Computed values

crystal; space group; theory; result; observed
sumanene (C21H12); -; r2SCAN+rVV10; "electron eff. mass (ab plane) 9.5 m₀; electron effective mass along c 1.9 m₀"; -
tetragonal CuCd2GaTe4; I-42m; r2SCAN+rVV10; "electron eff. mass (ab plane) 0.090 m₀; electron effective mass along c 0.10 m₀"; -
orthorhombic Na2AsTe2; P2_12_12_1; r2SCAN+rVV10; "electron effective mass along c 0.71 m₀; m_e* along a 0.85 m₀; electron effective mass along b 2.9 m₀"; -
trigonal Ni15Ti4O24; P-3m1; r2SCAN+U; electron eff. mass (ab plane) 2.7 m₀; -
monoclinic C13H13N3O4; Pc; r2SCAN+rVV10; "electron effective mass along b 9.2 m₀; m_e* (7° from [001]) 12 m₀"; -
triclinic C28H26N4NiS4; P-1; r2SCAN+rVV10; "effective electron mass at 20° to the [111] direction 10 m₀; effective electron mass at 21° to the [11−1] direction 24 m₀"; -
trigonal CsNi2Se3; P-3m1; r2SCAN+rVV10; "electron eff. mass (ab plane) 0.43 m₀; electron effective mass along c 35 m₀"; -
tetragonal Cu2O; I4_1/amd; r2SCAN meta-GGA; "electron eff. mass (ab plane) 0.55 m₀; electron effective mass along c 2.5 m₀"; "Cu2O (cuprite, Pn-3m): electron mass 0.99 m_e (polaron mass, uncorrected); Cu2O (phase not stated): electron mass 0.99 m_e (smallest effective mass)"